First-principles data

[r²SCAN] La5Fe2B6 (R-3m): 2p-projected electron count per B site in the occupied bands = 2.4, band center ε_2p − E_F of occupied B states = -4.33 eV
[r²SCAN] Pt6Cu5Sn (Cmmm): 5d-projected electron count per Pt site in the occupied bands = 9.1, band center ε_5d − E_F of occupied Pt states = -3.17 eV, 3d-projected electron count per Cu site in the occupied bands = 9.7, band center ε_3d − E_F of occupied Cu states = -2.37 eV, 5s-projected electron count per Sn site in the occupied bands = 1.4, band center ε_5s − E_F of occupied Sn states = -8.66 eV
[r²SCAN] VCr2Ru5 (Fmm2): 3d-projected electron count per V site in the occupied bands = 3.8, band center ε_3d − E_F of occupied V states = -2.03 eV, 3d-projected electron count per Cr site in the occupied bands = 5.0, band center ε_3d − E_F of occupied Cr states = -2.05 eV, 4d-projected electron count per Ru site in the occupied bands = 7.3, band center ε_4d − E_F of occupied Ru states = -2.87 eV
[r²SCAN] CrIr4Ga3 (P4/mmm): 4p-projected electron count per Ga site in the occupied bands = 2.2, band center ε_4p − E_F of occupied Ga states = -5.35 eV
[r2SCAN+rVV10] K2Ca3Cl8 (C2/m): 3p-projected electron count per K site in the occupied bands = 6.0, DOS-weighted average of E − E_VBM over occupied K 3p states = -10.85 eV, 3p-projected electron count per Cl site in the occupied bands = 5.8, DOS-weighted average of E − E_VBM over occupied Cl 3p states = -0.90 eV
[r2SCAN+U] Ba4NdMn3O12 (R-3m): 5p-projected electron count per Ba site in the occupied bands = 5.9, band center ε_5p − E_F of occupied Ba states = -10.78 eV, 5d-projected electron count per Nd site in the occupied bands = 1.4, band center ε_5d − E_F of occupied Nd states = -2.63 eV, 3d-projected electron count per Mn site in the occupied bands = 4.8, band center ε_3d − E_F of occupied Mn states = -3.47 eV
[r²SCAN] Ba3Co4Ga4 (I-42m): 5p-projected electron count per Ba site in the occupied bands = 5.9, band center ε_5p − E_F of occupied Ba states = -13.49 eV, 3d-projected electron count per Co site in the occupied bands = 7.8, band center ε_3d − E_F of occupied Co states = -2.00 eV, 4s-projected electron count per Ga site in the occupied bands = 1.5, band center ε_4s − E_F of occupied Ga states = -6.07 eV
[r2SCAN+U] KCuFe(PO4)2 (P2_1/c): 3p-projected electron count per K site in the occupied bands = 6.0, DOS-weighted average of E − E_VBM over occupied K 3p states = -11.34 eV, 3d-projected electron count per Cu site in the occupied bands = 9.2, DOS-weighted average of E − E_VBM over occupied Cu 3d states = -3.09 eV, 3d-projected electron count per Fe site in the occupied bands = 5.6, DOS-weighted average of E − E_VBM over occupied Fe 3d states = -5.79 eV
[r2SCAN+rVV10] IrBrCl2 (C2/m): 5d-projected electron count per Ir site in the occupied bands = 7.5, DOS-weighted average of E − E_VBM over occupied Ir 5d states = -2.51 eV, 4p-projected electron count per Br site in the occupied bands = 5.2, DOS-weighted average of E − E_VBM over occupied Br 4p states = -3.39 eV, 3p-projected electron count per Cl site in the occupied bands = 5.3, DOS-weighted average of E − E_VBM over occupied Cl 3p states = -4.03 eV
[r²SCAN] low-temperature monoclinic BaBiO3 (P21/c): 2p-projected electron count per O site in the occupied bands = 5.1, DOS-weighted average of E − E_VBM over occupied O 2p states = -2.83 eV
[r²SCAN] Sr2CaPd4Ga3 (P-4m2): 4d-projected electron count per Pd site in the occupied bands = 9.4, band center ε_4d − E_F of occupied Pd states = -3.21 eV, 4s-projected electron count per Ga site in the occupied bands = 1.4, band center ε_4s − E_F of occupied Ga states = -6.35 eV, 4p-projected electron count per Ga site in the occupied bands = 2.4, band center ε_4p − E_F of occupied Ga states = -2.37 eV
[r²SCAN] LaPd4In2Sn (R-3m): 5d-projected electron count per La site in the occupied bands = 2.0, band center ε_5d − E_F of occupied La states = -1.99 eV, 4f-projected electron count per La site in the occupied bands = 0.1, band center ε_4f − E_F of occupied La states = -1.84 eV, 4d-projected electron count per Pd site in the occupied bands = 9.3, band center ε_4d − E_F of occupied Pd states = -3.23 eV
[r²SCAN] AgGa(SeO3)2 (Pnma): 4d-projected electron count per Ag site in the occupied bands = 9.9, DOS-weighted average of E − E_VBM over occupied Ag 4d states = -0.89 eV, 4s-projected electron count per Ga site in the occupied bands = 0.5, DOS-weighted average of E − E_VBM over occupied Ga 4s states = -7.39 eV, 4p-projected electron count per Ga site in the occupied bands = 0.8, DOS-weighted average of E − E_VBM over occupied Ga 4p states = -5.24 eV
[r²SCAN] Rh13Pt3 (Amm2): 4d-projected electron count per Rh site in the occupied bands = 8.1, band center ε_4d − E_F of occupied Rh states = -3.06 eV, 5d-projected electron count per Pt site in the occupied bands = 8.8, band center ε_5d − E_F of occupied Pt states = -4.01 eV
[r²SCAN] Ir2ZnIn4 (R-3m): 5d-projected electron count per Ir site in the occupied bands = 8.3, band center ε_5d − E_F of occupied Ir states = -2.52 eV, 3d-projected electron count per Zn site in the occupied bands = 10, band center ε_3d − E_F of occupied Zn states = -7.26 eV, 5s-projected electron count per In site in the occupied bands = 1.2, band center ε_5s − E_F of occupied In states = -5.80 eV
[r²SCAN] La2Pt3 (Fdd2): 5d-projected electron count per La site in the occupied bands = 2.1, band center ε_5d − E_F of occupied La states = -2.91 eV, 4f-projected electron count per La site in the occupied bands = 0.2, band center ε_4f − E_F of occupied La states = -2.45 eV, 5d-projected electron count per Pt site in the occupied bands = 9.0, band center ε_5d − E_F of occupied Pt states = -3.27 eV
[r²SCAN] MnFeRh6 (P4/mmm): 3d-projected electron count per Mn site in the occupied bands = 5.5, band center ε_3d − E_F of occupied Mn states = -2.93 eV, 3d-projected electron count per Fe site in the occupied bands = 6.4, band center ε_3d − E_F of occupied Fe states = -3.60 eV, 4d-projected electron count per Rh site in the occupied bands = 8.3, band center ε_4d − E_F of occupied Rh states = -2.86 eV
[r2SCAN+U] CrRhSnO6 (P4_2nm): 3d-projected electron count per Cr site in the occupied bands = 4.0, band center ε_3d − E_F of occupied Cr states = -3.07 eV, 4d-projected electron count per Rh site in the occupied bands = 6.9, band center ε_4d − E_F of occupied Rh states = -3.64 eV, 5s-projected electron count per Sn site in the occupied bands = 0.6, band center ε_5s − E_F of occupied Sn states = -7.26 eV
[r2SCAN+U] perovskite terbium manganite: 5d-projected electron count per Tb site in the occupied bands = 1.2, DOS-weighted average of E − E_VBM over occupied Tb 5d states = -4.35 eV, 3d-projected electron count per Mn site in the occupied bands = 4.9, DOS-weighted average of E − E_VBM over occupied Mn 3d states = -4.24 eV, 2p-projected electron count per O site in the occupied bands = 5.0, DOS-weighted average of E − E_VBM over occupied O 2p states = -3.81 eV
[r2SCAN+U+rVV10] RbCuCoBr5 (C2/c): 4p-projected electron count per Br site in the occupied bands = 5.5, DOS-weighted average of E − E_VBM over occupied Br 4p states = -1.81 eV
[r²SCAN] La2PdAuGe2 (P-6m2): 5d-projected electron count per La site in the occupied bands = 1.9, band center ε_5d − E_F of occupied La states = -2.26 eV, 4f-projected electron count per La site in the occupied bands = 0.2, band center ε_4f − E_F of occupied La states = -1.46 eV, 4d-projected electron count per Pd site in the occupied bands = 9.2, band center ε_4d − E_F of occupied Pd states = -3.12 eV
[r²SCAN] NaBi(SO4)2 (P2_1/m): 6s-projected electron count per Bi site in the occupied bands = 1.9, DOS-weighted average of E − E_VBM over occupied Bi 6s states = -7.84 eV, 6p-projected electron count per Bi site in the occupied bands = 1.2, DOS-weighted average of E − E_VBM over occupied Bi 6p states = -4.92 eV, 3p-projected electron count per S site in the occupied bands = 1.2, DOS-weighted average of E − E_VBM over occupied S 3p states = -6.02 eV
[r2SCAN+rVV10] C32H34Cl4O6W2 (P-1): 2p-projected electron count per O site in the occupied bands = 4.4, DOS-weighted average of E − E_VBM over occupied O 2p states = -6.88 eV, 3p-projected electron count per Cl site in the occupied bands = 5.0, DOS-weighted average of E − E_VBM over occupied Cl 3p states = -3.96 eV
[r²SCAN] LaNiAuSn2 (P4/nmm): 5d-projected electron count per Au site in the occupied bands = 9.6, band center ε_5d − E_F of occupied Au states = -4.88 eV, 5s-projected electron count per Sn site in the occupied bands = 1.4, band center ε_5s − E_F of occupied Sn states = -7.75 eV, 5p-projected electron count per Sn site in the occupied bands = 2.9, band center ε_5p − E_F of occupied Sn states = -3.01 eV